First-principles data

strontium titanium fluoride (SrTiF6) (Fm-3m); TPSS (remark: doubtful: it includes the strain energy of another functional's geometry); formation energy -3.65 eV atom⁻¹